r2SCAN predicts that GeSi:Ga (1% Si, N_Ga = 10^20.48 cm⁻³, T_growth = 750 °C) has a log10 of the hole concentration in cm⁻³ of 20.48 and an acceptor ionisation energy of 0.00878 eV.